Simulation summary

VMoN2 (P-3m1) (+2.4% biaxial strain in the (0001) plane) was studied in PBE, where its calculated bandgap energy equals 0.00 eV.

ordered In<sub>0.5</sub>Al<sub>0.25</sub>Ga<sub>0.25</sub>As (P3m1) (at p = 3 GPa) was studied in HSE06, where its calculated bandgap energy equals 1.05 eV.

tungsten molybdenum oxide (WMoO<sub>5</sub>) (C2/m) (ordered C2/m structure with 71% unlike-atom pairs) was studied in HSE06, where its calculated bandgap energy equals 0.00 eV.

ordered In<sub>0.5</sub>Al<sub>0.5</sub>N (P3m1) ((11-20) biaxial strain, ε = -2%) was studied in PBE+D3(BJ), where its calculated bandgap energy equals 1.09 eV. As measured, In0.5Al0.5N (alloy, wurtzite, P63mc) has an optical gap of 2.56 eV (film, sputtered on sapphire, degenerate n-type 10^20-10^21 cm-3, Burstein-Moss shifted).

Within PBE0@PBE, barium lead hafnium oxide (BaPbHf<sub>2</sub>O<sub>6</sub>) (P4/mmm) is found to have a calculated bandgap energy of 5.73 eV.

Within SCAN, Sc2GaAlO6 (P-6m2) (-2.25% uniaxial strain along [1-100], other dimensions held) is found to have a calculated bandgap energy of 3.93 eV.

ordered CdS<sub>0.5</sub>Se<sub>0.5</sub> (P3m1) was studied in PBE0@PBE, where its calculated bandgap energy equals 2.17 eV.

ordered Ba<sub>0.5</sub>Sr<sub>0.5</sub>ZrO<sub>3</sub> (Imm2) ((010) biaxial strain, ε = -3%) was studied in HSE06@PBE, where its calculated bandgap energy equals 5.51 eV.

Within HSE06@PBE, cesium palladium carbide (Cs<sub>2</sub>PdC<sub>2</sub>) (P-3m1) (at p = 2 GPa) is found to have a calculated bandgap energy of 2.75 eV.

Within WC, LaScF6 (P-3m1) is found to have a calculated bandgap energy of 5.35 eV.

Within PBE0@PBE, indium aluminum gallium nitride (In<sub>3</sub>AlGa<sub>2</sub>N<sub>6</sub>) (P31m) (ε_[0001] = -1.5%, uniaxial) is found to have a calculated bandgap energy of 2.38 eV.

strontium titanium tin oxide (Sr<sub>2</sub>TiSnO<sub>6</sub>) (P4/mmm) was studied in PBE, where its calculated bandgap energy equals 2.59 eV.